{"formula": "Ti7Te", "sg": "Fm-3m", "xc": "DFT (PBEsol)", "magnetization M [μ_B/atom]": 0.00}
{"formula": "GdPaAs2", "sg": "P4/mmm, No. 123", "xc": "r2SCAN meta-GGA", "magnetization M [μ_B/atom]": 0.00}